Calculated properties

PBE gives AlB2-type VB2 (space group P6/mmm, hexagonal) (-3% biaxial strain in the (0001) plane) a density of states within about 0.2 eV of the Fermi level of 0.441 states/eV per atom, a mean Fermi velocity of 4.750 10⁵ m/s, an energy relative to the unstrained cell of 34.52 meV/atom and a mean in-plane stress, positive in tension of -24.34 GPa.

PBE predicts that PdPt3SiGe3 (space group Pm) (+1.6% biaxial strain in the (010) plane) has a density of states within about 0.2 eV of the Fermi level of 0.281 states/eV per atom, an energy relative to the unstrained cell of 4.922 meV/atom and a mean in-plane stress, positive in tension of 2.735 GPa.

PBEsol predicts that MnCoPt3Ni3 (space group P-4m2, tetragonal) (-0.75% biaxial strain in the (001) plane) has a density of states within about 0.2 eV of the Fermi level of 1.325 states/eV per atom, a spin polarisation near the Fermi level of -47.73 % and a largest spin moment on one atom of 3.033 μB.

PBEsol predicts that cubic LaCoO3 (space group Pm-3m, cubic) has a density of states within about 0.2 eV of the Fermi level of 0.841 states/eV per atom and a spin polarisation near the Fermi level of -80.35 %.

PBEsol gives TaTi3Si4 (space group Pmmm, orthorhombic) a density of states within about 0.2 eV of the Fermi level of 0.594 states/eV per atom.

optB88-vdW predicts that B20 PtAl (space group P213, cubic) (at 8 GPa) (remark: doubtful) has a density of states within about 0.2 eV of the Fermi level of 0.164 states/eV per atom.

LDA gives ZrSnSe4 (space group P2/m, monoclinic) a density of states within about 0.2 eV of the Fermi level of 0.272 states/eV per atom.

PBE predicts that NbWSi4 (space group Amm2) (+2.4% biaxial strain in the (010) plane, other dimensions held) has a density of states within about 0.2 eV of the Fermi level of 0.611 states/eV per atom and a mean in-plane stress, positive in tension of 8.418 GPa.

TPSS predicts that LuInAl2As4 (space group P4/mmm, tetragonal) (on the lattice of ScInAl2As4) has a density of states within about 0.2 eV of the Fermi level of 0.291 states/eV per atom.

LDA gives WNb (space group Cmmm) a density of states within about 0.2 eV of the Fermi level of 0.636 states/eV per atom and a mean Fermi velocity of 7.406 10⁵ m/s.

PBEsol gives LuAl3 (space group P63/mmc, hexagonal) a density of states within about 0.2 eV of the Fermi level of 0.417 states/eV per atom.

LDA predicts that Fe2PtPd (space group I4/mmm, tetragonal) has a density of states within about 0.2 eV of the Fermi level of 0.700 states/eV per atom, a mean Fermi velocity of 4.123 10⁵ m/s, a spin polarisation near the Fermi level of -51.39 % and a largest spin moment on one atom of 2.902 μB.